First-principles data

PBEsol predicts that the SrAu₂SnS₄ (010) surface in I222, orthorhombic (11.4 Å thick layer) has an electron affinity χ of 4.15 eV. r2SCAN gives CaPd3Au2 in R-3m a theoretical energy band gap of 0.00 eV. WC predicts that neutral N at an interstitial site in NbCuAl₂ in P4/mmm, tetragonal (simulation box of 32 atoms) has an average DOS within approximately ±0.4 eV of the Fermi level of 0.309 states/eV per atom. PET-MAD-S 1.6 (machine-learned potential) gives Sr₂Ir₃CuGa₄ in P4̄m2, tetragonal a second-order elastic constant C44 of 31.32 GPa and an isotropic Poisson ratio (VRH) of 0.380. r2SCAN predicts that Al-site Zn in ScFe₂Al₄ in I4/mmm, tetragonal (1 out of 16) has a lattice parameter along the a axis of 6.443 angstrom, a unit-cell parameter c of 5.000 angstrom, an average bond length at the dopant site (9 nearest neighbors) of 2.639 angstrom and a relative variation of the volume per atom of 0.019 %. r²SCAN+rVV10 gives Pt-site Co (10-fold site) in YScPt₂ in P2₁/m, monoclinic (1 out of 16) an average DOS within approximately ±0.4 eV of the Fermi level of 0.522 states/eV per atom. r2SCAN gives NiPtSi4 in P4/mmm a ρ_calc of 6.977 g/cm³, a mean nearest-neighbour (NN) spacing of 2.381 angstrom, a mean interatomic distance between nickel and its 8 nearest neighbouring atoms of 2.361 angstrom and a mean interatomic distance between platinum and its 8 nearest neighbouring atoms of 2.479 angstrom. PBEsol gives Au-site Hg (site 2 of 2) in Ba₆IrPtAu₂ in R3, rhombohedral (12.5% Hg-doped) an average DOS within approximately ±0.4 eV of the Fermi level of 0.647 states/eV per atom. r2SCAN predicts that Ga₂SSe₂ in Cm, monoclinic has a lattice parameter along the a axis of 12.72 angstrom, a b of 3.780 angstrom and a unit-cell parameter c of 5.530 angstrom. LDA gives a film with its surfaces parallel to the (101̄1) planes of AgCu₂Sn₄ (ca. 7 Å thick, in the ordered crystal's own setting, outermost Sn sites occupied by Al) a work function Φ of 4.18 eV. PET-MAD-S 1.6+D3(BJ) (machine-learned potential) predicts that a neutral P-on-Sb antisite (next to 3 Al and 1 Ga) in GaAl₂PSb₂ in P3m1, trigonal (54-atom supercell, referenced to the pure elements) has an energy of formation of -0.83 eV. HSE06 gives the Ti₃CuAl₂ (001) surface in P2/m, monoclinic (6.8 Å thick layer) (remark: doubtful: it includes the strain energy of another functional's geometry) a surface energy γ of 1.92 J/m².